NaLiTaO2 (space group Cm) | PBEsol | theoretical energy gap: 0.0 eV
LaTiSc2O6 (space group R32) | MACE-MPA-0 (machine-learned potential) | volume: 13 Å3/atom
ZrNbC2 (space group Pmmn) | r2SCAN | ρ: 7.145 g/cm^3 | avg. NN distance rNN: 2.265 Å | a-axis lattice constant: 3.238 Å | lattice parameter b: 4.600 Å | unit cell dimension c: 6.496 Å | average Nb-site bond length (6 nearest neighbors): 2.270 Å
HfSi5N8 (space group Pm) | GFN1-xTB (tight binding) | direction-averaged hole mass mh (harmonic mean): 2.491 m0 | Voigt–Reuss–Hill shear modulus: 54.58 GPa | Hill-averaged Young's modulus: 147.3 GPa | Poisson's ratio (Hill): 0.349 | polycrystalline longitudinal elastic wave velocity vl: 7.450 km s⁻¹
NbMo3S3Se2Te3 (space group Pm), under uniaxial strain of +0.75% in the [100] direction | PBE+D3(BJ) | theoretical energy gap: 0.0 eV
GaAlO3 (space group Imma), at a pressure of 9 GPa | PET-MAD-S 1.6 (machine-learned potential) | volume: 9 Å3/atom
SnSi6Ge7 (space group R3m), +2% uniaxial strain along [0001] | TPSS | volume: 23 Å3/atom
ruthenium tetraboride (RuB4) (space group Pnnm), under uniaxial strain of -2.4% in the [100] direction | PBE | maximum first-shell B–neighbour separation r_max: 2.226 Å | average transverse strain: 0.794 %
GaAlInN3 (space group P3m1) | PBE+SOC | theoretical energy gap: 1.5 eV
niobium(IV) carbide (NbC) (space group F-43m) | SevenNet-0 (machine-learned potential) | polycrystalline longitudinal elastic wave velocity vl: 6.548 km s⁻¹ | isotropic aggregate VS: 2.545 km s⁻¹ | ΘD (elastic): 353.3 K [measured: NbC (Fm-3m): Debye temperature = 742 K (from elastic constants, per gram-atom of alloy)]
ScAg2 (space group I4/mmm) | SevenNet-0 (machine-learned potential) | volume: 19 Å3/atom
Pb4CGe3 (space group Amm2) | PBE | volume: 30 Å3/atom